Simulation summary

PBEsol on rescaled r²SCAN geometries predicts that O bound to the Si vacancy in CoSi2 (No. 225) (remark: not checked against measurements) has a log₁₀ cv for 50% O trapping at 100 °C (cv in vacancies per host atom) of -6.7, a log₁₀ cv for 50% O trapping at 400 °C (cv in vacancies per host atom) of -3.5 and a log₁₀ cv for 50% O trapping at 800 °C (cv in vacancies per host atom) of -2.0.
DFT-r2SCAN gives O bound to the Pt vacancy in Al2Pt (No. 225) (remark: not checked against measurements; the lowest interstitial has a host atom off its site, which may take a high barrier to reach; in the undisturbed crystal it would dissolve less, bind to vacancies more strongly and perhaps move faster) a log₁₀ cv for 50% O trapping at 100 °C (cv in vacancies per host atom) of -24.5, a log₁₀ cv for 50% O trapping at 400 °C (cv in vacancies per host atom) of -13.6 and a log₁₀ cv for 50% O trapping at 800 °C (cv in vacancies per host atom) of -8.6.
r²SCAN+rVV10 on rescaled r²SCAN geometries predicts that O trapped at a vacancy of Ti in Ti3SiC2 (P63/mmc) (the lowest of the inequivalent Ti sites) (remark: not checked against measurements; the lowest interstitial has a host atom off its site, which may take a high barrier to reach; the lone vacancy reconstructs, with one Si atom moved from its own site to a site of Ti) has a log₁₀ cv for 50% O trapping at 100 °C (cv in vacancies per host atom) of -19.3, a log₁₀ cv for 50% O trapping at 400 °C (cv in vacancies per host atom) of -10.6 and a log₁₀ cv for 50% O trapping at 800 °C (cv in vacancies per host atom) of -6.6.